Computed values

crystal	case	method	remark	result
amorphous oxide of In and Ga in the atomic ratio 1:2	O atom (bonded to 3 Ga at 1.82 to 1.92 Å), defect-free, quenched sample 5	LAK on r²SCAN geometries	such values missed their lab check; a learned potential made the glass	quadrupole coupling C_Q of ¹⁷O 4.74 MHz
amorphous In-Ga-Zn oxide (In:Ga:Zn = 3:2:1)	O atom (bonded to 1 In and 2 Ga; 3.80 Å from the defect) at an O vacancy (charge 0; the missing O was bonded to 2 In, 1 Ga and 1 Zn; nearest metals In at 1.7 Å, Ga at 1.8 Å, Zn at 2.2 Å, In at 2.4 Å and In at 3.4 Å)	LAK on r²SCAN geometries	such values missed their lab check; a learned potential made the glass; the sign means little, as η is near 1	quadrupole coupling C_Q of ¹⁷O 3.83 MHz
amorphous oxide of In and Ga in the atomic ratio 2:1	O atom (neighbours Ga at 2.00 Å (which has 5 O), In at 2.03 Å (5 O), In at 2.22 Å (6 O); 2.71 Å from the defect) at an O vacancy (charge 0; the missing O was bonded to 2 In and 1 Ga; nearest metals In at 1.7 Å, Ga at 1.9 Å, In at 2.4 Å, In at 3.4 Å and In at 3.4 Å)	LAK on r²SCAN geometries	such values missed their lab check; a learned potential made the glass; it may ionize in a larger cell	quadrupole coupling C_Q of ¹⁷O 4.89 MHz; field-gradient asymmetry η 0.18
amorphous oxide of In and Ga in the atomic ratio 1:1	O atom (bonded to 3 In and 1 Ga at 1.99 to 2.38 Å), defect-free, quenched sample 8	r²SCAN with semicore states	such values missed their lab check; a learned potential made the glass	quadrupole coupling C_Q of ¹⁷O 1.46 MHz
amorphous In-Ga-Zn oxide (In:Ga:Zn = 2:3:1)	O atom (bonded to 1 In and 2 Ga at 1.88 to 2.23 Å), defect-free, quenched sample 8	r²SCAN with semicore states	such values missed their lab check; a learned potential made the glass	quadrupole coupling C_Q of ¹⁷O 4.86 MHz
amorphous oxide of In and Zn in the atomic ratio 1:2	O atom (bonded to 4 Zn; 3.75 Å from the defect) at an O vacancy holding one H (charge +1; as H on metal; the missing O was bonded to 1 In and 3 Zn; nearest metals Zn at 1.7 Å, In at 1.9 Å, Zn at 2.2 Å, Zn at 2.7 Å and In at 3.3 Å)	HSE06 on r²SCAN geometries	such values missed their lab check; a learned potential made the glass	quadrupole coupling C_Q of ¹⁷O 1.97 MHz
a-In–Ga–Zn–O with cation ratio In:Ga:Zn = 1:1:2	O atom (bonded to 1 In, 1 Ga and 2 Zn; 3.20 Å from the defect) at an O vacancy (charge 0; the missing O was bonded to 2 In and 2 Zn; nearest metals Zn at 1.6 Å, In at 1.9 Å, In at 2.4 Å, Zn at 2.6 Å and Ga at 3.3 Å)	DFT (r2SCAN)	such values missed their lab check; a learned potential made the glass	quadrupole coupling C_Q of ¹⁷O 3.89 MHz; field-gradient asymmetry η 0.55
amorphous oxide of Ga and Zn in the atomic ratio 2:1	O atom (bonded to 3 Ga; 3.08 Å from the defect) at an O vacancy (charge 0; the missing O was bonded to 2 Ga and 1 Zn; nearest metals Ga at 1.4 Å, Zn at 1.7 Å, Ga at 1.8 Å, Zn at 3.3 Å and Ga at 3.5 Å)	HSE06 on r²SCAN geometries	such values missed their lab check; a learned potential made the glass	quadrupole coupling C_Q of ¹⁷O 4.37 MHz
amorphous In-Ga-Zn oxide (In:Ga:Zn = 3:1:1)	O atom (bonded to 3 In and 1 Zn; 3.39 Å from the defect) at interstitial H (charge -1; as a hydroxyl; nearest metals Zn at 2.5 Å, In at 2.6 Å, In at 2.6 Å, Ga at 2.6 Å and In at 2.9 Å)	HSE06 on r²SCAN geometries	such values missed their lab check; a learned potential made the glass; metals trap two of the electrons, and in HSE06 such forms are almost never as stable as charge +1; includes a lasting rearrangement of the glass	quadrupole coupling C_Q of ¹⁷O 1.82 MHz
amorphous oxide of Ga and Zn in the atomic ratio 1:1	O atom (bonded to 1 Ga and 2 Zn; 1.60 Å from the defect) at interstitial H (charge -1; as a hydroxyl; nearest metals Zn at 2.4 Å, Zn at 2.4 Å, Zn at 2.5 Å, Zn at 2.6 Å and Ga at 2.7 Å)	HSE06 on r²SCAN geometries	such values missed their lab check; a learned potential made the glass; metals trap two of the electrons; includes a lasting rearrangement of the glass	quadrupole coupling C_Q of ¹⁷O 2.95 MHz
amorphous oxide of Ga and Zn in the atomic ratio 1:2	O atom (bonded to 1 Ga and 2 Zn; 3.22 Å from the defect) at an O vacancy holding one H (charge +1; as H on metal; the missing O was bonded to 1 Ga and 3 Zn; nearest metals Zn at 1.8 Å, Zn at 1.9 Å, Zn at 2.8 Å, Ga at 3.0 Å and Zn at 3.2 Å)	DFT (r2SCAN)	such values missed their lab check; a learned potential made the glass; includes a lasting rearrangement of the glass	quadrupole coupling C_Q of ¹⁷O -3.30 MHz; field-gradient asymmetry η 0.83
amorphous In-Ga oxide (In:Ga = 1:5)	O atom (bonded to 1 In and 2 Ga; 2.81 Å from the defect) at an O vacancy holding one H (charge -1; as H on metal; the missing O was bonded to 3 Ga; nearest metals Ga at 1.8 Å, Ga at 1.8 Å, Ga at 2.0 Å, Ga at 3.3 Å and Ga at 3.6 Å)	DFT (r2SCAN)	such values missed their lab check; a learned potential made the glass; metals trap two of the electrons, and in HSE06 such forms are almost never as stable as charge +1	quadrupole coupling C_Q of ¹⁷O 5.03 MHz; field-gradient asymmetry η 0.47
a-In–Ga–Zn–O with cation ratio In:Ga:Zn = 4:1:1	O atom (bonded to 2 In and 1 Ga; 2.45 Å from the defect) at interstitial H (charge -1; as H on metal; nearest metals Ga at 1.6 Å, Zn at 1.8 Å, In at 2.5 Å, Zn at 2.7 Å and Ga at 3.1 Å)	DFT (r2SCAN)	such values missed their lab check; a learned potential made the glass; usually not the lowest form at this charge; includes a lasting rearrangement of the glass	quadrupole coupling C_Q of ¹⁷O 5.09 MHz; field-gradient asymmetry η 0.41
amorphous In-Zn oxide (In:Zn = 1:3)	O atom (bonded to 1 In and 3 Zn; 3.20 Å from the defect) at an O vacancy holding one H (charge +1; as H on metal; the missing O was bonded to 4 Zn; nearest metals Zn at 1.9 Å, Zn at 2.0 Å, Zn at 2.1 Å, Zn at 2.7 Å and Zn at 3.4 Å)	DFT (r2SCAN)	such values missed their lab check; a learned potential made the glass	quadrupole coupling C_Q of ¹⁷O -1.79 MHz; field-gradient asymmetry η 0.68
amorphous oxide of In and Zn in the atomic ratio 1:1	O atom (bonded to 3 In and 1 Zn; 3.93 Å from the defect) at an O vacancy with one H 3.6 Å away (charge -1; as H on metal; the missing O was bonded to 1 In and 3 Zn; the metals nearest to the vacant site are In at 2.0 Å, Zn at 2.1 Å, In at 2.4 Å, In at 2.6 Å and Zn at 3.1 Å)	HSE06 on r²SCAN geometries	such values missed their lab check; a learned potential made the glass; it may ionize in a larger cell; metals trap two of the electrons, and in HSE06 such forms are almost never as stable as charge +1	quadrupole coupling C_Q of ¹⁷O -1.95 MHz
amorphous In-Ga-Zn oxide (In:Ga:Zn = 1:1:4)	O atom (neighbours Zn at 1.93 Å (which has 4 O), Zn at 2.04 Å (5 O), Zn at 2.05 Å (5 O), Zn at 2.14 Å (5 O); 2.7 Å from the defect) at interstitial H (charge -1; as H on metal; nearest metals Zn at 1.6 Å, Zn at 1.8 Å, Zn at 2.7 Å, Zn at 3.0 Å and Ga at 3.1 Å)	DFT (r2SCAN)	such values missed their lab check; a learned potential made the glass; usually not the lowest form at this charge	quadrupole coupling C_Q of ¹⁷O 2.72 MHz; field-gradient asymmetry η 0.72